Computed values

According to PBEsol, Fe2 Mn1 Pd5 Pt2 [P4mm] (-0.8% equibiaxial strain in (001)) (remark: doubtful) has an energy relative to the unstrained structure of 1.509 meV atom⁻¹.